{"formula": "bare Ru(0001) surface", "case": "surface Ru atom (bonded to H and 9 Ru, and to C of the adsorbate; level with the adsorbate-free surface's top heavy atom) beside intact adsorbed CpH, adsorbed at an areal density of 0.99/nm²", "xc": "PBEsol ΔSCF on r²SCAN+rVV10 geometries", "remark": "its lab check passed, but had no case like this", "Ru 3d5/2 binding energy (referenced to the Fermi level, calibrated to one measured line) [eV]": 279.75, "E_B(Ru 3d5/2) − E_B(substrate Ru 3d5/2) [eV]": -0.25}